At the ωB97M-V//ωB97X-D3(BJ) level, the gas-phase dissociation ZnEt(SMe)⁻ → ZnEt + SMe⁻ (remark: not checked against measurements) shows a 0 K dissociation energy of 1.54 eV.